First-principles data

Crystal; Case; Functional; Remark; Energy change on desorption of the etch product [eV]
MgCl₂(101̄4) surface; reaction Mg(CH3COO)2* → Mg vacancy + Mg(CH3COO)2(g) at a top Mg atom (originally bonded to 5 Cl), 1.56 nm² cell; HSE06-D3(BJ)//r²SCAN+rVV10; not checked against measurements; 3.25